With r2SCAN+rVV10 shifted to the HSE06 gap, we obtain for Fr3RbTe2O6 (P-3m1, no. 164) a n(0) of 1.77, an optical permittivity ε_opt of 3.14, a refractive index at a wavelength of 589 nm of 1.81, a birefringence in the long-wavelength limit of 0.063, a Δn at 589 nm of 0.071 and an Abbe number of 31.
With r2SCAN+rVV10, we obtain for PtS2Cl8 (P21/c, no. 14) a mean Bader charge on platinum atoms of 0.88 e, a mean Bader charge on sulfur atoms of 0.63 e and a mean Bader charge on chlorine atoms of -0.27 e.
With r²SCAN, we obtain for CrY3B7 (Cmcm, no. 63) an elastic tensor component C44 of 163 GPa, an elastic tensor component C55 of 169 GPa and an elastic tensor component C66 of 152 GPa.
With r2SCAN+rVV10, we obtain for Mg2In5Bi4 (P2/m) a density of states at the Fermi level with spin-orbit coupling of 0.41 per eV per atom.
With r²SCAN, we obtain for Zn2PdTi3 (Pmmm, no. 47) a worst-axis ρ0λ of 14.2 ×10⁻¹⁶ Ω m².
With r2SCAN+U, we obtain for FeCoSr4O8 (Cmmm, no. 65) a total magnetic moment per atom of 0.50 μ_B/atom.
Calculations on Al3Ir2Mg (Cmmm, no. 65) with r²SCAN yield a formation enthalpy of -0.72 eV/atom.
With r²SCAN, we obtain for Zr3AuAl3 (Cmcm) a formation enthalpy of -0.54 eV/atom.